First-principles data

When an O atom (neighbours Ga at 1.83 Å (which has 4 O), Ga at 1.90 Å (3 O), In at 2.22 Å (6 O); 3.27 Å from the defect) at an O vacancy holding one H (charge 0; as H on metal; the missing O was bonded to 1 In, 1 Ga and 1 Zn; nearest metals Ga at 1.8 Å, Zn at 2.2 Å, In at 2.5 Å, Zn at 3.2 Å and Ga at 3.2 Å) in amorphous In-Ga-Zn-O (In:Ga:Zn = 1:2:1) is calculated with HSE06 on r²SCAN geometries (remark: not checked against measurements; a learned potential made the glass; this form is never the stable one in HSE06), the isotropic ¹⁷O hyperfine coupling is -93.0 MHz, the principal ¹⁷O hyperfine value (smallest in size) is -82.0 MHz, the principal ¹⁷O hyperfine value (middle in size) is -82.0 MHz and the principal ¹⁷O hyperfine value (largest in size) is -114 MHz.
We ran LAK on r²SCAN geometries on an O atom (neighbours Ga at 1.84 Å (which has 4 O), Ga at 1.86 Å (5 O), Zn at 1.95 Å (3 O); 3.84 Å from the defect) at an O vacancy holding one H (charge 0; as H on metal; the missing O was bonded to 1 Ga and 2 Zn; nearest metals Ga at 1.7 Å, Zn at 2.0 Å, Zn at 2.1 Å, Ga at 2.9 Å and Zn at 3.3 Å) in non-crystalline Ga-Zn oxide of metal composition Ga:Zn = 1:1 (remark: not checked against measurements; a learned potential made the glass; it may ionize in a larger cell; this form is never the stable one in HSE06) and found that its isotropic ¹⁷O hyperfine coupling is -42.0 MHz, its principal ¹⁷O hyperfine value (smallest in size) is -35.6 MHz, its principal ¹⁷O hyperfine value (middle in size) is -35.9 MHz and its principal ¹⁷O hyperfine value (largest in size) is -54.4 MHz.
We ran LAK on r²SCAN geometries on an O atom (neighbours Zn at 1.94 Å (which has 4 O), In at 2.13 Å (4 O), In at 2.13 Å (5 O); 3.48 Å from the defect) at an O vacancy holding one H (charge 0; as H on metal; the missing O was bonded to 2 In and 1 Zn; nearest metals In at 1.9 Å, Zn at 2.0 Å, In at 2.5 Å, Ga at 3.3 Å and In at 3.5 Å) in amorphous In-Ga-Zn oxide (In:Ga:Zn = 3:1:1) (remark: not checked against measurements; a learned potential made the glass; it may ionize in a larger cell; this form is never the stable one in HSE06) and found that its isotropic ¹⁷O hyperfine coupling is -26.0 MHz, its principal ¹⁷O hyperfine value (smallest in size) is -19.3 MHz, its principal ¹⁷O hyperfine value (middle in size) is -19.5 MHz and its principal ¹⁷O hyperfine value (largest in size) is -39.4 MHz.
When an O atom (neighbours Zn at 2.09 Å (which has 4 O), In at 2.10 Å (3 O), In at 2.17 Å (6 O), In at 2.27 Å (6 O); 3.16 Å from the defect) at an O vacancy holding one H (charge 0; as H on metal; the missing O was bonded to 3 In; nearest metals In at 1.8 Å, In at 2.3 Å, In at 2.3 Å, Zn at 3.1 Å and In at 3.5 Å) in non-crystalline In-Zn oxide of metal composition In:Zn = 2:1 is calculated with LAK on r²SCAN geometries (remark: not checked against measurements; a learned potential made the glass; it may ionize in a larger cell; this form is never the stable one in HSE06), the isotropic ¹⁷O hyperfine coupling is -32.3 MHz, the principal ¹⁷O hyperfine value (smallest in size) is -23.9 MHz, the principal ¹⁷O hyperfine value (middle in size) is -24.3 MHz and the principal ¹⁷O hyperfine value (largest in size) is -48.7 MHz.
When an O atom (neighbours Ga at 1.85 Å (which has 4 O), Ga at 1.89 Å (4 O), Ga at 1.99 Å (4 O); 2.43 Å from the defect) at an O vacancy holding one H (charge 0; as H on metal; the missing O was bonded to 3 Ga; nearest metals Ga at 1.6 Å, Ga at 1.9 Å, Ga at 2.3 Å, In at 3.3 Å and In at 3.7 Å) in non-crystalline In-Ga oxide of metal composition In:Ga = 1:2 is calculated with HSE06 on r²SCAN geometries (remark: not checked against measurements; a learned potential made the glass; it may ionize in a larger cell; this form is never the stable one in HSE06), the isotropic ¹⁷O hyperfine coupling is -92.0 MHz, the principal ¹⁷O hyperfine value (smallest in size) is -84.0 MHz, the principal ¹⁷O hyperfine value (middle in size) is -85.0 MHz and the principal ¹⁷O hyperfine value (largest in size) is -106 MHz.
When an O atom (neighbours Ga at 1.86 Å (which has 3 O), Zn at 1.92 Å (4 O), Ga at 1.94 Å (5 O); 4.65 Å from the defect) at an O vacancy holding one H (charge 0; as H on metal; the missing O was bonded to 3 Ga; nearest metals Ga at 2.2 Å, Ga at 2.3 Å, Ga at 2.4 Å, Ga at 2.7 Å and Zn at 3.0 Å) in non-crystalline Ga-Zn oxide of metal composition Ga:Zn = 2:1 is calculated with r2SCAN (remark: not checked against measurements; a learned potential made the glass; this form is never the stable one in HSE06), the isotropic ¹⁷O hyperfine coupling is -74.0 MHz, the principal ¹⁷O hyperfine value (smallest in size) is -56.0 MHz, the principal ¹⁷O hyperfine value (middle in size) is -56.0 MHz and the principal ¹⁷O hyperfine value (largest in size) is -111 MHz.
We ran r2SCAN on an O atom (neighbours In at 2.10 Å (which has 5 O), In at 2.10 Å (4 O), In at 2.26 Å (5 O), In at 2.34 Å (5 O); 2.89 Å from the defect) at an O vacancy holding one H (charge 0; as H on metal; the missing O was bonded to 4 In; nearest metals In at 2.4 Å, In at 2.5 Å, In at 2.5 Å, In at 2.5 Å and In at 2.6 Å) in amorphous In2O3 (remark: not checked against measurements; a learned potential made the glass; it may ionize in a larger cell; this form is never the stable one in HSE06) and found that its isotropic ¹⁷O hyperfine coupling is -52.2 MHz, its principal ¹⁷O hyperfine value (smallest in size) is -43.5 MHz, its principal ¹⁷O hyperfine value (middle in size) is -43.7 MHz and its principal ¹⁷O hyperfine value (largest in size) is -69.3 MHz.
We ran r2SCAN on an O atom (neighbours Zn at 1.94 Å (which has 4 O), Zn at 2.13 Å (4 O), In at 2.17 Å (4 O), In at 2.17 Å (5 O); 5.19 Å from the defect) at an O vacancy (charge +1; the missing O was bonded to 1 In, 1 Ga and 2 Zn; nearest metals Ga at 2.0 Å, In at 2.1 Å, Zn at 2.7 Å, Zn at 2.8 Å and In at 3.3 Å) in low-density a-InGaZnO4 model with ρ = 4.75 g·cm⁻³ (remark: not checked against measurements; a learned potential made the glass; this form is never the stable one in HSE06) and found that its isotropic ¹⁷O hyperfine coupling is -68.2 MHz, its principal ¹⁷O hyperfine value (smallest in size) is -58.0 MHz, its principal ¹⁷O hyperfine value (middle in size) is -58.1 MHz and its principal ¹⁷O hyperfine value (largest in size) is -88.6 MHz.
When an O atom (neighbours Zn at 1.99 Å (which has 4 O), Zn at 2.01 Å (3 O), Zn at 2.02 Å (4 O), In at 2.19 Å (5 O); 2.57 Å from the defect) at an O vacancy with one H 3.3 Å away (charge 0; as H on metal; the missing O was bonded to 4 Zn; the metals nearest to the vacant site are In at 1.8 Å, Zn at 2.0 Å, Zn at 2.1 Å, In at 2.5 Å and Zn at 3.4 Å) in non-crystalline In-Zn oxide of metal composition In:Zn = 1:5 is calculated with LAK on r²SCAN geometries (remark: not checked against measurements; a learned potential made the glass; it may ionize in a larger cell; this form is never the stable one in HSE06), the isotropic ¹⁷O hyperfine coupling is -72.0 MHz, the principal ¹⁷O hyperfine value (smallest in size) is -61.5 MHz, the principal ¹⁷O hyperfine value (middle in size) is -61.7 MHz and the principal ¹⁷O hyperfine value (largest in size) is -92.9 MHz.
When an O atom (neighbours Zn at 1.99 Å (which has 4 O), Zn at 2.01 Å (4 O), In at 2.13 Å (6 O), In at 2.24 Å (5 O); 3.48 Å from the defect) at an O vacancy with one H 2.1 Å away (charge 0; as H on metal; the missing O was bonded to 2 In, 1 Ga and 1 Zn; the metals nearest to the vacant site are In at 1.7 Å, In at 1.8 Å, Ga at 2.5 Å, Zn at 2.6 Å and Zn at 3.2 Å) in amorphous In-Ga-Zn-O (In:Ga:Zn = 2:1:3) is calculated with LAK on r²SCAN geometries (remark: not checked against measurements; a learned potential made the glass; this form is never the stable one in HSE06), the isotropic ¹⁷O hyperfine coupling is -28.8 MHz, the principal ¹⁷O hyperfine value (smallest in size) is -19.6 MHz, the principal ¹⁷O hyperfine value (middle in size) is -19.8 MHz and the principal ¹⁷O hyperfine value (largest in size) is -46.9 MHz.
We ran LAK on r²SCAN geometries on an O atom (neighbours Ga at 1.87 Å (which has 4 O), Ga at 1.91 Å (3 O), In at 2.24 Å (6 O); 5.46 Å from the defect) at an O vacancy holding one H (charge 0; as H on metal; the missing O was bonded to 1 In, 2 Ga and 1 Zn; nearest metals Ga at 1.8 Å, Ga at 2.2 Å, In at 2.4 Å, Zn at 2.9 Å and Ga at 3.6 Å) in amorphous In-Ga-Zn-O (In:Ga:Zn = 2:3:1) (remark: not checked against measurements; a learned potential made the glass; it may ionize in a larger cell; this form is never the stable one in HSE06) and found that its isotropic ¹⁷O hyperfine coupling is -85.0 MHz, its principal ¹⁷O hyperfine value (smallest in size) is -77.0 MHz, its principal ¹⁷O hyperfine value (middle in size) is -77.0 MHz and its principal ¹⁷O hyperfine value (largest in size) is -101 MHz.
When an O atom (neighbours Zn at 1.86 Å (which has 2 O), Ga at 1.87 Å (5 O), Zn at 1.97 Å (4 O); 1.79 Å from the defect) at an O vacancy with one H 3.9 Å away (charge 0; as H on metal; the missing O was bonded to 2 Ga and 1 Zn; the metals nearest to the vacant site are Zn at 1.4 Å, Ga at 1.9 Å, Ga at 2.3 Å, Zn at 3.1 Å and Zn at 3.7 Å) in amorphous In-Ga-Zn-O (In:Ga:Zn = 1:3:2) is calculated with r2SCAN (remark: not checked against measurements; a learned potential made the glass; this form is never the stable one in HSE06), the isotropic ¹⁷O hyperfine coupling is -34.7 MHz, the principal ¹⁷O hyperfine value (smallest in size) is -20.7 MHz, the principal ¹⁷O hyperfine value (middle in size) is -21.3 MHz and the principal ¹⁷O hyperfine value (largest in size) is -62.2 MHz.
We ran HSE06 on r²SCAN geometries on an O atom (neighbours Ga at 1.88 Å (which has 4 O), Ga at 1.93 Å (3 O), Zn at 2.07 Å (4 O), Zn at 2.09 Å (4 O); 3.27 Å from the defect) at an O vacancy holding one H (charge 0; as H on metal; the missing O was bonded to 1 Ga and 2 Zn; nearest metals Ga at 1.8 Å, Zn at 1.9 Å, Zn at 1.9 Å, Zn at 3.2 Å and Zn at 3.3 Å) in non-crystalline Ga-Zn oxide of metal composition Ga:Zn = 1:5 (remark: not checked against measurements; a learned potential made the glass; it may ionize in a larger cell; this form is never the stable one in HSE06) and found that its isotropic ¹⁷O hyperfine coupling is -105 MHz, its principal ¹⁷O hyperfine value (smallest in size) is -94.0 MHz, its principal ¹⁷O hyperfine value (middle in size) is -95.0 MHz and its principal ¹⁷O hyperfine value (largest in size) is -125 MHz.
When an O atom (neighbours Ga at 1.84 Å (which has 4 O), Ga at 1.89 Å (4 O), Ga at 1.94 Å (4 O); 2.73 Å from the defect) at an O vacancy (charge +1; the missing O was bonded to 2 Ga and 1 Zn; nearest metals Ga at 1.7 Å, Zn at 1.7 Å, Ga at 2.9 Å, Ga at 3.1 Å and Ga at 3.3 Å) in amorphous In-Ga-Zn-O (In:Ga:Zn = 1:4:1) is calculated with r2SCAN (remark: not checked against measurements; a learned potential made the glass; this form is never the stable one in HSE06), the isotropic ¹⁷O hyperfine coupling is -66.0 MHz, the principal ¹⁷O hyperfine value (smallest in size) is -57.7 MHz, the principal ¹⁷O hyperfine value (middle in size) is -57.9 MHz and the principal ¹⁷O hyperfine value (largest in size) is -82.3 MHz.